DFT results

1. hydroxylated (101) surface of α-cristobalite SiO2, 4.9 OH nm⁻², all single silanols, reaction O-GaEt2* + O3 → O-GaEt(OOOEt)* (oxidant's insertion; following O-H* + GaEt3 → O-GaEt2* + C2H6; the grafted Ga is bonded to one O and one OH of the surface), in-plane supercell area 1.63 nm²: r²SCAN+rVV10 (remark: not checked against measurements) overall reaction energy, from the separated reactants to the product -3.28 eV, E(product, best site found) − E(separated reactants) -3.45 eV
2. Si(100)-(2×1), with one H on each dimer atom, etch step (*Si)2(*SiH)Si(NH2) + HCl(g) → (*Si)2SiCl(NH2) + *SiH2 (HCl breaking the Si-Si dimer bond), 1.18 nm² cell: rev-vdW-DF2//r²SCAN+rVV10 (remark: not checked against measurements) energy of the product state with respect to the non-interacting reactants -0.95 eV
3. step CH3OH* → CH3* + OH* on the (111) surface of rhodium precovered with 1.9 (Cp) per nm², slab cell with a surface area of 1.57 nm²: r²SCAN+rVV10//rev-vdW-DF2 (remark: not checked against measurements; the slab's lower magnetic state isn't used) reaction energy with each species adsorbed separately -0.38 eV
4. dissociation of adsorbed Mo(OH)Cl4 into MoOCl4* and H* on Si-terminated Mo5Si3(110): RPBE//rev-vdW-DF2 (remark: this method puts whole depositions too far uphill) reaction energy with each species adsorbed separately -0.12 eV
5. reaction Al(Me-amd)Cl2* → Al(Me-amd)Cl* + Cl* on Al/Cu-terminated η2-CuAl(001) (axes b < c < a), Me-amd: N,N'-dimethylacetamidinate: optB88-vdW//rev-vdW-DF2 (remark: this method puts whole depositions too far uphill) reaction energy with each species adsorbed separately -0.63 eV
6. bare Pt(111) surface, reaction AlMe2* → AlMe* + Me* (further dissociation; following AlMe3 → AlMe2* + Me*; the grafted Al is bonded to three Pt of the surface), in-plane supercell area 1.07 nm²: rev-vdW-DF2//r²SCAN+rVV10 (remark: not checked against measurements; a ligand had already left the adsorbed group, unlike in the equation; its electronic state is in doubt; the initial surface has a lower form; the starting fragment isn't quite the equation's; the starting surface has a lower form) energy of the products relative to the reactants 0.61 eV, ΔE_rxn, product at the best site found 0.17 eV
7. CoCl2* + H* → CoCl* + HCl* at the Si-terminated (111) facet of CoSi2 with 10.8 H per nm² already preadsorbed, slab cell with a surface area of 1.12 nm²: rev-vdW-DF2 (remark: this method puts whole depositions too far uphill) reaction energy with each species adsorbed separately 0.91 eV
8. decomposition of surface-bound SiHCl3 to surface-bound SiHCl2 and Cl on Si-terminated MnP-type RhSi(011) (b < a < c) bearing a Rh precoverage of 20.2 per nm², slab cell with a surface area of 1.58 nm²: optB88-vdW//rev-vdW-DF2 (remark: not checked against measurements; an adsorbed state may be short-lived; it may split as it lands) reaction energy with each species adsorbed separately -2.51 eV
9. NiCl2* + Al* -> AlCl* + NiCl* step on the Al-terminated Ni2Al3(10-11) slab: r²SCAN+rVV10//rev-vdW-DF2 (remark: this method puts whole depositions too far uphill) reaction energy with each species adsorbed separately 0.18 eV
10. a-SnO2, reaction Sn-O + H2O → Sn-OH + H-O of one molecule with one Sn-O bond, arithmetic mean across 3 typical bonds: rev-vdW-DF2 on r²SCAN+rVV10 geometries (remark: the same calculation in r2SCAN+rVV10 missed its lab check on reaction energies; a learned potential made the glass; the search is unsure in glasses with a metal; many such bonds gave no path; at some sites the attacked bond doesn't fully break; at some sites it includes a lasting rearrangement of the glass) ΔE_rxn (vs. free molecule + empty glass, negative = favourable) 1.05 eV
11. SiCl2F(ads) → SiCl2(ads) + F(ads) on tetragonal MoSi2(110) (Mo/Si termination): rev-vdW-DF2 (remark: not checked against measurements) reaction energy with each species adsorbed separately 0.56 eV
12. decomposition of chemisorbed or physisorbed HN(CH3)2 to surface-bound N(CH3)2 and H on Al/Ru-terminated RuAl(110): optB88-vdW//rev-vdW-DF2 (remark: not checked against measurements) reaction energy with each species adsorbed separately 0.03 eV
13. reaction Ni(EtCp)* → Ni(cyclo[C(CHCH3)CHCHCHCH])* + H* on Al-terminated NiAl(100): RPBE//rev-vdW-DF2 (remark: this method puts whole depositions too far uphill) reaction energy with each species adsorbed separately 0.21 eV
14. bare Cu(111) surface, reaction MoF6 → MoF5* + F* (dissociative adsorption), in-plane supercell area 0.88 nm²: RPBE//r²SCAN+rVV10 (remark: not checked against measurements; the path was followed in a higher electronic state) overall reaction energy, from the separated reactants to the product 1.54 eV
15. dissociation of SiBrI* into SiI* and Br* on the Si-terminated HfSi(210) surface (lattice parameters b < c < a): RPBE//rev-vdW-DF2 (remark: not checked against measurements) reaction energy with each species adsorbed separately -0.32 eV
16. SiH2I2* → SiH2I* + I* on Cl-precovered Ni/Si-terminated NiSi(111) (6.9 Cl/nm²), slab cell with a surface area of 1.16 nm²: optB88-vdW//rev-vdW-DF2 (remark: not checked against measurements; it may split as it lands) reaction energy with each species adsorbed separately -0.16 eV
17. clean Ge(001)-(2×1) apart from the reaction site, reaction H* + H* → H2(g) (recombinative desorption) at facing atoms of two dimer rows (Ge-H and Sn-H), in-plane supercell area 2.56 nm²: rev-vdW-DF2//r²SCAN+rVV10 (remark: not checked against measurements) E_rxn to fully separated products 0.15 eV, energy of reaction to the adsorbed products (desorption not included) 0.17 eV, desorption energy of the gaseous product -0.02 eV
18. elementary step Mo(HBr)NBr3* → MoNBr3* + HBr* on the Mo/N termination of β-Mo2N(001): optB88-vdW//rev-vdW-DF2 (remark: this method puts whole depositions too far uphill) reaction energy with each species adsorbed separately -0.19 eV
19. cleavage of CH3CH2OH* into CH2CH2OH* and H* on the (0001) face of ruthenium predosed with 3.1 Me-amd per square nanometre, 1.59 nm² cell, Me-amd: N,N'-dimethylacetamidinate: r²SCAN+rVV10//rev-vdW-DF2 (remark: not checked against measurements) reaction energy with each species adsorbed separately 0.29 eV
20. reaction ZrCpCl3* → ZrCpCl2* + Cl* on Si-terminated ZrSi2(021) (axes c < a < b): rev-vdW-DF2 (remark: this method puts whole depositions too far uphill) reaction energy with each species adsorbed separately -1.04 eV
21. H2O* dissociation to OH* + H* on Cl/Ir(111) with 7.8 Cl atoms/nm², slab cell with a surface area of 1.03 nm²: RPBE//rev-vdW-DF2 (remark: not checked against measurements; the layer rearranges into a higher form than its reference, and a lower one may exist; the search may have missed a lower arrangement of the layer) reaction energy with each species adsorbed separately 1.21 eV
22. a-Hf2Si2O5N2, reaction Si-O + HBr → Si-Br + H-O of one molecule with one Si-O bond, one representative 1.59 Å Si–O bond in a 129° Si–O–Hf linkage, with 4 O ligands on the attacked Si and 1 Si and 1 Hf on the leaving O: r²SCAN+rVV10 (remark: this method missed its lab check on reaction energies; a learned potential made the glass; other bonds change too; the search is unsure in glasses with a metal; the molecule splits at another bond first; the attacked bond doesn't fully break) ΔE_rxn (vs. free molecule + empty glass, negative = favourable) 0.68 eV
23. five-coordinate site of α-AlF3(01-12), ligand transfer F* + HCl → Cl* + HF, which hands Cl to a top Al atom (originally bonded to 5 F), 1.92 nm² slab cell: HSE06-D3(BJ)//r²SCAN+rVV10 (remark: not checked against measurements; the ligand ends on another atom) ΔE_r from isolated reactants to desorbed products 0.25 eV
24. reaction of adsorbed CH3OH with adsorbed I to give adsorbed CH3O and adsorbed HI on Mo(321) pre-covered with 5.4 I atoms per nm², slab cell with a surface area of 1.11 nm²: rev-vdW-DF2 (remark: not checked against measurements) reaction energy with each species adsorbed separately 0.34 eV
25. reaction Ni(Me-amd)2* → Ni(Me-amd)* + Me-amd* on Ni(111), Me-amd: N,N'-dimethylacetamidinate: RPBE//rev-vdW-DF2 (remark: this method puts whole depositions too far uphill) reaction energy with each species adsorbed separately -0.67 eV
26. hydroxylated hexagonal La2O3(0001) at a coverage of 10.0 OH per nm², reaction OH* + phenol → OPh* + H2O (surface group's replacement), in-plane supercell area 1.20 nm²: HSE06-D3(BJ)//r²SCAN+rVV10 (remark: not checked against measurements; the product isn't quite the equation's) reaction energy after desorption of the gaseous product, relative to the separated reactants -0.79 eV, ΔE_rxn from the separated reactants to the adsorbed products, prior to desorption -1.47 eV, desorption energy of the gaseous product 0.68 eV
27. a-SiC:H with 42 at.% H (modeled as Si40C44H60), reaction Si-CH3 + H2S → Si-SH + CH4 of one molecule with one Si-CH3 bond, search over bonds of this kind, lowest result: r²SCAN+rVV10 (remark: this method missed its lab check on reaction energies; the glass is a bond-switching model) ΔE_r (free gas + empty glass → reacted glass + free gaseous byproduct, < 0 if favorable) -0.96 eV
28. bare α-Al2O3(1-102), etch step *OH + *OH → *O + H2O(g) (H2O forming from OH and a neighbouring OH; once the site has reacted with 2 HCl), 1.22 nm² cell: rev-vdW-DF2//r²SCAN+rVV10 (remark: not checked against measurements; the initial surface may have a lower form) reaction energy (products separated) 3.70 eV, ΔE_r with products still adsorbed 1.38 eV
29. the reaction Ti(CH3)2(Cp)* → Ti(CH3)(Cp)* + CH3* on Si/Ti-terminated C54-TiSi2(131) (axes a < b < c): rev-vdW-DF2 (remark: this method puts whole depositions too far uphill) reaction energy with each species adsorbed separately -0.47 eV
30. reaction Si3H8* → SiH3SiH2SiH2* + H* on Ru/Si-terminated CsCl-type RuSi(110) with 2.1 trimethylenemethane (tmm) per nm² preadsorbed, 0.97 nm² cell, tmm: trimethylenemethane: RPBE//rev-vdW-DF2 (remark: not checked against measurements; an adsorbate has partly split; it may split as it lands; the surface itself rearranges) reaction energy with each species adsorbed separately -0.24 eV
31. amorphous Si3N4 with 4.3 F and 4.3 NH per nm², etch step (*N)2(*NH)SiF + F2(g) → (*N)2SiF2···*NHF (F2 adding across the Si-N back bond (to *NH)), at the Si that starts bonded to F at 1.59, N at 1.69, N at 1.80 and N at 1.84 Å, 1.16 nm² cell: rev-vdW-DF2//r²SCAN+rVV10 (remark: not checked against measurements; its edge-sharing tetrahedra may be unusually reactive; one patch of a glass that a learned potential made; one site of one small amorphous model; other bonds change too; the surface is metastable, as it has a lower form) energy of the product state with respect to the non-interacting reactants -4.85 eV
32. (NH2 + H)/GaN(10-10) at a coverage of one NH2 on each surface Ga and one H on each surface N, reaction N-GaMe2* + N → N-GaMe(CH2)* + NH (hydrogen abstraction by a radical; following N-H* + GaMe3 → N-GaMe2* + CH4; the grafted Ga is bonded to one N and one NH2 of the surface), A_cell = 0.99 nm²: r²SCAN+rVV10 (remark: not checked against measurements) ΔE from infinitely separated reactants to infinitely separated products 0.74 eV, energy of the adsorbed products relative to the separated reactants, prior to desorption 0.51 eV, desorption energy of the gas-phase product 0.23 eV